First-principles data

1. KLiCdSe2 [No. 12]: PBEsol energy of formation -0.99 eV/atom
2. Zr2PtS6 [No. 164]: MACE-MPA-0 (machine-learned potential) (remark: doubtful: it includes the strain energy of another functional's geometry) energy of formation -1.11 eV/atom
3. ZrI2 [No. 148]: OFR2 (remark: doubtful: it includes the strain energy of another functional's geometry) energy of formation -1.10 eV/atom; vs measured: ZrI2 (phase not stated): formation enthalpy -259 kJ/mol, or -0.895 eV/atom (298 K)
4. Cd6S2Se3Te [No. 8]: r2SCAN energy of formation -0.73 eV/atom
5. Pb5ZnS2Te4 [No. 8]: PET-OMat-S (machine-learned potential) energy of formation -0.38 eV/atom
6. La2PdGa3 [Fmmm]: PET-OMat-S (machine-learned potential) energy of formation -0.75 eV/atom
7. Ag5In2 [P-1]: HSE06 (remark: doubtful: it includes the strain energy of another functional's geometry) energy of formation -0.05 eV/atom
8. MoTi2SnS8 [P3m1]: r²SCAN+rVV10 energy of formation -1.09 eV/atom
9. SnMnS3 [No. 11]: r2SCAN (remark: doubtful: it includes the strain energy of another functional's geometry) energy of formation -0.54 eV/atom
10. ZrWN2 [P-6]: LAK (remark: doubtful: it includes the strain energy of another functional's geometry) energy of formation -1.04 eV/atom
11. Ga4NPAs2 [No. 121]: PBEsol energy of formation -0.23 eV/atom
12. Zn4HgSeTe4 [No. 107]: r2SCAN energy of formation -0.26 eV/atom